crystal	symmetry	theory	result	observed
tetragonal CuAlGe2P4	I-4	r2SCAN meta-GGA	ρ 3.84 g/cm³; energy relative to competing phases -5 meV/atom; cohesive energy of the solid 3.90 eV/atom	-
monoclinic SnTaO3N	Cm	r2SCAN meta-GGA	ρ 8.34 g/cm³; cohesive energy of the solid 6.06 eV/atom	-
cubic PtSbAs	P213	r2SCAN meta-GGA	ρ 10.61 g/cm³; energy relative to competing phases 19 meV/atom; cohesive energy of the solid 4.24 eV/atom	-
monoclinic Cs4Ag2Te3	Pm	r²SCAN+rVV10	ρ 4.42 g/cm³; energy relative to competing phases 102 meV/atom; cohesive energy of the solid 2.71 eV/atom	-
orthorhombic ScIr3B	Pbam	r2SCAN meta-GGA	ρ 15.49 g/cm³; energy relative to competing phases 42 meV/atom; cohesive energy of the solid 7.07 eV/atom; total density of states (TDOS) at E_F 0.41 per eV per atom	-
Ti2O2N	C2/c	r2SCAN meta-GGA	ρ 4.41 g/cm³; energy relative to competing phases 145 meV/atom; cohesive energy of the solid 6.60 eV/atom; total density of states (TDOS) at E_F 0.50 per eV per atom	-
YVO4	I41/amd	r²SCAN+U	ρ 4.24 g/cm³; energy relative to competing phases -196 meV/atom	density 4.23 g/cm³ (zircon, single crystal)
monoclinic NaSrCdAlS4	Pc	r2SCAN meta-GGA	ρ 3.28 g/cm³; energy relative to competing phases 64 meV/atom; cohesive energy of the solid 3.88 eV/atom	-
KGaSb4	Pnma	r²SCAN+rVV10	ρ 5.08 g/cm³; cohesive energy of the solid 2.83 eV/atom	-
Co2AlRh3S8	P4332	r²SCAN+rVV10	ρ 4.99 g/cm³; energy relative to competing phases -15 meV/atom; cohesive energy of the solid 4.73 eV/atom	-
BaNi2	P21/m	r²SCAN+rVV10	ρ 5.11 g/cm³; energy relative to competing phases 86 meV/atom; cohesive energy of the solid 3.93 eV/atom; total density of states (TDOS) at E_F 0.87 per eV per atom	-
trigonal KTlSe	P3m1	r²SCAN+rVV10	ρ 5.30 g/cm³; energy relative to competing phases 29 meV/atom; cohesive energy of the solid 2.84 eV/atom	-
tetragonal BeSiN2	P-42c	r²SCAN+rVV10	ρ 3.27 g/cm³; energy relative to competing phases 5 meV/atom; cohesive energy of the solid 6.03 eV/atom	BeSiN2 (wurtzite, P63mc): density 3.24 g/cm³ (calculated from lattice parameters, X-ray)
SOF2	P212121	optB86b-vdW	ρ 2.18 g/cm³; energy relative to competing phases 13 meV/atom	-
tetragonal Ta3In5Pb2Bi5	P4/nmm	r2SCAN meta-GGA	ρ 9.68 g/cm³; energy relative to competing phases 98 meV/atom; cohesive energy of the solid 3.49 eV/atom; total density of states (TDOS) at E_F 0.47 per eV per atom	-
monoclinic Ga2Al2Hf3Sn2O16	C2/m	r2SCAN meta-GGA	ρ 6.88 g/cm³; energy relative to competing phases 58 meV/atom; cohesive energy of the solid 6.20 eV/atom	-
Ti2CTe2	R-3m	optB86b-vdW	ρ 6.34 g/cm³; energy relative to competing phases 95 meV/atom; total density of states (TDOS) at E_F 0.90 per eV per atom	-
hexagonal Sc2GeN	P63/mmc	r2SCAN meta-GGA	ρ 4.78 g/cm³; energy relative to competing phases 100 meV/atom; cohesive energy of the solid 5.61 eV/atom; total density of states (TDOS) at E_F 0.27 per eV per atom	-
NiPtS2	Pmna	r2SCAN meta-GGA	ρ 7.67 g/cm³	-
Rb3Cu5O4	P-1	r2SCAN meta-GGA	ρ 3.89 g/cm³; energy relative to competing phases 37 meV/atom; cohesive energy of the solid 3.66 eV/atom	-
tetragonal CuZn4O5	I-4	r²SCAN+U+rVV10	ρ 5.85 g/cm³; energy relative to competing phases 75 meV/atom	-
Sc3ZrNb2N6	Cmcm	GGA-PBEsol	ρ 6.32 g/cm³; energy relative to competing phases 36 meV/atom; total density of states (TDOS) at E_F 0.29 per eV per atom	-
Pt3S4	Cmmm	r²SCAN+rVV10	ρ 8.88 g/cm³; cohesive energy of the solid 4.70 eV/atom; total density of states (TDOS) at E_F 0.509 per eV per atom	-
cubic Ir4ZnAl3	Im-3m	r2SCAN meta-GGA	ρ 14.16 g/cm³; cohesive energy of the solid 5.97 eV/atom; total density of states (TDOS) at E_F 0.139 per eV per atom	-
rhombohedral W4N8H7	R3m	rev-vdW-DF2	ρ 8.93 g/cm³; energy relative to competing phases 30 meV/atom; total density of states (TDOS) at E_F 0.10 per eV per atom	-
cubic LiAgSb	F-43m	r2SCAN meta-GGA	ρ 6.05 g/cm³; energy relative to competing phases 38 meV/atom; total density of states (TDOS) at E_F 0.42 per eV per atom	-
ζ-Ti4N3	-	r2SCAN meta-GGA	ρ 5.19 g/cm³; energy relative to competing phases 22 meV/atom; cohesive energy of the solid 6.47 eV/atom; total density of states (TDOS) at E_F 0.50 per eV per atom	-
LaInSe2	Fd-3m	r²SCAN+rVV10	ρ 5.49 g/cm³; energy relative to competing phases 118 meV/atom; cohesive energy of the solid 4.59 eV/atom	-
monoclinic Tl3FeS4	C2	r2SCAN meta-GGA	ρ 6.52 g/cm³; energy relative to competing phases 67 meV/atom; cohesive energy of the solid 3.22 eV/atom	-
tetragonal K2Pd	I4/mmm	r2SCAN meta-GGA	ρ 3.14 g/cm³; energy relative to competing phases 200 meV/atom; cohesive energy of the solid 1.76 eV/atom; total density of states (TDOS) at E_F 0.18 per eV per atom	-
orthorhombic CaYAlSi2	Pnma	r2SCAN meta-GGA	ρ 3.39 g/cm³; energy relative to competing phases 28 meV/atom; cohesive energy of the solid 4.44 eV/atom; total density of states (TDOS) at E_F 0.25 per eV per atom	-
tetragonal Ta2Os4ZnSn	P4/mmm	HSE06 hybrid DFT	ρ 17.61 g/cm³; energy relative to competing phases -14 meV/atom	-